Calculated properties

Crystal  Symmetry  Method  ρλ product along [001] [10⁻¹⁶ Ω m²]
zirconium nickel silicide (ZrNi2Si2)  I4/mmm  GGA-PBEsol  7.119